Simulation summary

Sc2ZrGaO in P4/mmm / r2SCAN / Zr quadrupolar coupling magnitude: 9.95 MHz / highest-frequency Zr NQR line: 2.99 MHz / principal component of the electric field gradient at the gallium site: 2.30 ×10²¹ V/m² / (Vxx − Vyy)/Vzz at the Ga site: 0.00 / Ga quadrupolar coupling magnitude: 9.52 MHz / highest-frequency Ga NQR line: 4.76 MHz
In₃Mn₂Zr₃ in P-62m / r2SCAN / Mn quadrupolar coupling magnitude: 10.3 MHz / highest-frequency Mn NQR line: 3.09 MHz / principal component of the electric field gradient at the indium site: -10.8 ×10²¹ V/m² / (Vxx − Vyy)/Vzz at the In site: 0.56 / In quadrupolar coupling magnitude: 202 MHz / highest-frequency In NQR line: 32.7 MHz
As₂HfSi₂Ti in P4mm / r2SCAN / Ti quadrupolar coupling magnitude: 5.26 MHz / highest-frequency Ti NQR line: 1.13 MHz / principal component of the electric field gradient at the silicon site: -4.46 ×10²¹ V/m² / (Vxx − Vyy)/Vzz at the Si site: 0.12
Ca₃Li₂MgN₆Si₂ in C2/m / r2SCAN / Mg quadrupolar coupling magnitude: 20.6 MHz / highest-frequency Mg NQR line: 6.16 MHz
Cu₂PdPt₃ in Fddd / r2SCAN / Cu quadrupolar coupling magnitude: 4.53 MHz / highest-frequency Cu NQR line: 2.55 MHz
B₂NiRh₅Zn₂ in P4/mbm / r2SCAN / Zn quadrupolar coupling magnitude: 3.90 MHz / highest-frequency Zn NQR line: 1.15 MHz / principal component of the electric field gradient at the boron site: 0.49 ×10²¹ V/m² / (Vxx − Vyy)/Vzz at the B site: 0.57 / B quadrupolar coupling magnitude: 0.481 MHz / highest-frequency B NQR line: 0.253 MHz
C₁₇H₁₁MnN₅S₂ in C2/c / r²SCAN+rVV10 / S quadrupolar coupling magnitude: 33.4 MHz / highest-frequency S NQR line: 16.7 MHz
Ca₂CoO₆V in P2₁/m / r²SCAN+U / V quadrupolar coupling magnitude: 4.97 MHz / highest-frequency V NQR line: 1.06 MHz
C4H14CoN2O6P2 in C2/c / r²SCAN+rVV10 / Co quadrupolar coupling magnitude: 12.9 MHz / highest-frequency Co NQR line: 2.70 MHz / principal component of the electric field gradient at the phosphorus site: 0.49 ×10²¹ V/m² / (Vxx − Vyy)/Vzz at the P site: 0.87
Cu₂InLa₂Pd₅ in P4/mbm / r2SCAN / Cu quadrupolar coupling magnitude: 32.7 MHz / highest-frequency Cu NQR line: 17.6 MHz / principal component of the electric field gradient at the indium site: 3.93 ×10²¹ V/m² / (Vxx − Vyy)/Vzz at the In site: 0.00 / In quadrupolar coupling magnitude: 73.4 MHz / highest-frequency In NQR line: 12.2 MHz
CaLaPt₂Zn₄ in Amm2 / r2SCAN / La quadrupolar coupling magnitude: 33.1 MHz / highest-frequency La NQR line: 7.08 MHz
InAlSnF6 in Cm / r²SCAN+rVV10 / Al quadrupolar coupling magnitude: 1.66 MHz / highest-frequency Al NQR line: 0.476 MHz / principal component of the electric field gradient at the tin site: -14.7 ×10²¹ V/m² / (Vxx − Vyy)/Vzz at the Sn site: 0.03
CuPZr in P-6m2 / r2SCAN / Cu quadrupolar coupling magnitude: 11.8 MHz / highest-frequency Cu NQR line: 5.88 MHz / principal component of the electric field gradient at the phosphorus site: -1.17 ×10²¹ V/m² / (Vxx − Vyy)/Vzz at the P site: 0.00
Ni2Pt6Zn in P42/mnm / r2SCAN / Zn quadrupolar coupling magnitude: 6.86 MHz / highest-frequency Zn NQR line: 2.02 MHz
AlGaTi in I4₁/amd / r2SCAN / Ga quadrupolar coupling magnitude: 35.0 MHz / highest-frequency Ga NQR line: 17.5 MHz / principal component of the electric field gradient at the aluminum site: 1.94 ×10²¹ V/m² / (Vxx − Vyy)/Vzz at the Al site: 0.75 / Al quadrupolar coupling magnitude: 6.88 MHz / highest-frequency Al NQR line: 1.90 MHz
Ba2Pd2Ag in Immm / r2SCAN / Pd quadrupolar coupling magnitude: 209 MHz / highest-frequency Pd NQR line: 58.8 MHz / principal component of the electric field gradient at the silver site: -14.4 ×10²¹ V/m² / (Vxx − Vyy)/Vzz at the Ag site: 0.53
AlInSr₂ in Amm2 / r2SCAN / Al quadrupolar coupling magnitude: 7.50 MHz / highest-frequency Al NQR line: 2.24 MHz
NiGeAs in Pmn21 / r2SCAN / Ge quadrupolar coupling magnitude: 45.2 MHz / highest-frequency Ge NQR line: 7.28 MHz / principal component of the electric field gradient at the arsenic site: 14.4 ×10²¹ V/m² / (Vxx − Vyy)/Vzz at the As site: 0.39 / As quadrupolar coupling magnitude: 108 MHz / highest-frequency As NQR line: 55.3 MHz
At₂Cl₂Nb in Immm / r²SCAN+rVV10 / Cl quadrupolar coupling magnitude: 9.27 MHz / highest-frequency Cl NQR line: 4.68 MHz
CsKO in R3m / r²SCAN+rVV10 / K quadrupolar coupling magnitude: 7.53 MHz / highest-frequency K NQR line: 3.77 MHz / principal component of the electric field gradient at the oxygen site: 2.09 ×10²¹ V/m² / (Vxx − Vyy)/Vzz at the O site: 0.00 / O quadrupolar coupling magnitude: 1.29 MHz / highest-frequency O NQR line: 0.388 MHz
AuLaSSrTe₂ in Cmcm / r²SCAN+rVV10 / La quadrupolar coupling magnitude: 22.5 MHz / highest-frequency La NQR line: 4.80 MHz / principal component of the electric field gradient at the tellurium site: 29.4 ×10²¹ V/m² / (Vxx − Vyy)/Vzz at the Te site: 0.14 / principal component of the electric field gradient at the sulfur site: 8.17 ×10²¹ V/m² / (Vxx − Vyy)/Vzz at the S site: 0.84
NaPaRbS₃ in P2₁/m / r²SCAN+rVV10 / Na quadrupolar coupling magnitude: 1.30 MHz / highest-frequency Na NQR line: 0.684 MHz
Cu₂Na₂NpTe₄ in P-1 / r²SCAN+rVV10 / Cu quadrupolar coupling magnitude: 8.80 MHz / highest-frequency Cu NQR line: 4.77 MHz
BIn₂NTi₄ in P-3m1 / r2SCAN / B quadrupolar coupling magnitude: 0.124 MHz / highest-frequency B NQR line: 0.062 MHz / principal component of the electric field gradient at the nitrogen site: -0.44 ×10²¹ V/m² / (Vxx − Vyy)/Vzz at the N site: 0.00 / N quadrupolar coupling magnitude: 0.217 MHz / highest-frequency N NQR line: 0.163 MHz
CaMg₂Zn in Cmcm / r2SCAN / Mg quadrupolar coupling magnitude: 3.65 MHz / highest-frequency Mg NQR line: 1.08 MHz / principal component of the electric field gradient at the zinc site: -1.33 ×10²¹ V/m² / (Vxx − Vyy)/Vzz at the Zn site: 0.11 / Zn quadrupolar coupling magnitude: 3.91 MHz / highest-frequency Zn NQR line: 1.17 MHz
RbKPaBr6 in P-31c / r²SCAN+rVV10 / K quadrupolar coupling magnitude: 0.967 MHz / highest-frequency K NQR line: 0.484 MHz / principal component of the electric field gradient at the bromine site: 7.90 ×10²¹ V/m² / (Vxx − Vyy)/Vzz at the Br site: 0.39 / Br quadrupolar coupling magnitude: 59.0 MHz / highest-frequency Br NQR line: 30.2 MHz
Al₂CaPtSi in I4mm / r2SCAN / Al quadrupolar coupling magnitude: 7.32 MHz / highest-frequency Al NQR line: 2.19 MHz / principal component of the electric field gradient at the silicon site: -1.31 ×10²¹ V/m² / (Vxx − Vyy)/Vzz at the Si site: 0.00
InNaP₂Rb₂ in Ibam / r²SCAN+rVV10 / Na quadrupolar coupling magnitude: 2.46 MHz / highest-frequency Na NQR line: 1.24 MHz / principal component of the electric field gradient at the indium site: -0.72 ×10²¹ V/m² / (Vxx − Vyy)/Vzz at the In site: 0.01 / In quadrupolar coupling magnitude: 13.5 MHz / highest-frequency In NQR line: 2.24 MHz
CaNi3Ge2 in P6/mmm / r2SCAN / Ni quadrupolar coupling magnitude: 10.1 MHz / highest-frequency Ni NQR line: 5.03 MHz / principal component of the electric field gradient at the germanium site: -11.1 ×10²¹ V/m² / (Vxx − Vyy)/Vzz at the Ge site: 0.00 / Ge quadrupolar coupling magnitude: 52.5 MHz / highest-frequency Ge NQR line: 8.75 MHz
Ba2CdS2I2 in I4/mmm / r²SCAN+rVV10 / I quadrupolar coupling magnitude: 55.4 MHz / highest-frequency I NQR line: 16.6 MHz
MnS₆Ta₂ in C2/m / r²SCAN+rVV10 / Ta quadrupolar coupling magnitude: 728 MHz / highest-frequency Ta NQR line: 149 MHz
BaCrS₃ in P6₃/mmc / r2SCAN / Cr quadrupolar coupling magnitude: 8.93 MHz / highest-frequency Cr NQR line: 4.86 MHz / principal component of the electric field gradient at the sulfur site: -6.98 ×10²¹ V/m² / (Vxx − Vyy)/Vzz at the S site: 0.38 / S quadrupolar coupling magnitude: 11.7 MHz / highest-frequency S NQR line: 6.00 MHz